bare RuAl(110), surface Ru atom (bonded to 6 Al and 4 Ru, and to Br of the adsorbate; level with the adsorbate-free surface's top heavy atom; one of 3 alike) beside reacted SiBr4 (split into BrSi (on Ru), 2 × Br (on Al and Ru) and Br (on Ru)), coverage 1.00 per nm² / r²SCAN ΔSCF on r²SCAN+rVV10 geometries (remark: its lab check passed, but had no case like this; other products may be lower) / core-level Ru 3d5/2 binding-energy shift (relative to the substrate's own line) 0.06 eV / initial-state part of the Ru 3d5/2 shift (relative to the substrate's own line) 0.16 eV / final-state (screening) part of the Ru 3d5/2 shift (relative to the substrate's own line) -0.10 eV